Simulation summary

[PBEsol+D3(BJ)] C6H3Cl3 [C2/c], -2.4% biaxial strain parallel to (001), zero out-of-plane strain: computed lowest direct band-gap energy E_dir = 3.660 eV
[r2SCAN+D3(BJ)] Sc2GeTe [I-42d]: computed lowest direct band-gap energy E_dir = 0.703 eV
[r2SCAN] La2YCu3O6 (lanthanum yttrium copper oxide) [C2/m], biaxially strained by +1.5% in the (001) plane: computed lowest direct band-gap energy E_dir = 2.823 eV
[HSE06] Sc2TaNbO8 (scandium tantalum niobium oxide) [Pnc2], biaxially strained by +1.2% in the (001) plane: computed lowest direct band-gap energy E_dir = 4.519 eV
[TPSSh] AgB2LiS4 [I-4], applied [110]–[001] shear of +2.25%: computed lowest direct band-gap energy E_dir = 3.240 eV
[B3LYP] CaC2 (calcium carbide) [I4/mmm], biaxially strained by +4.5% in the (001) plane: computed lowest direct band-gap energy E_dir = 4.371 eV
[DSH] CsPbInCl6 (cesium lead indium chloride) [P312], biaxially strained by +0.75% in the (0001) plane: computed lowest direct band-gap energy E_dir = 6.663 eV
[HSE06] Ag2ZnSiO4 [Pc], -1.6% biaxial strain in the (001) plane: computed lowest direct band-gap energy E_dir = 2.408 eV
[HSE06] Li3BiSe4 (lithium bismuth selenide) [I-42m]: computed lowest direct band-gap energy E_dir = 1.508 eV, 50th-percentile optical transition energy = 4.795 eV
[PBEsol] SiC [P3m1], +1.5% shear strain between [11-20] and [0001]: computed lowest direct band-gap energy E_dir = 2.698 eV; vs lab value: unstrained SiC (cubic, F-43m): smallest direct gap = 6.0 eV (300 K)
[PBEsol] Al3BN6Sc2 [R3], biaxially strained by +1% in the (0001) plane: computed lowest direct band-gap energy E_dir = 3.145 eV
[HSE06+D3] GaSSeTl [P63mc]: computed lowest direct band-gap energy E_dir = 0.980 eV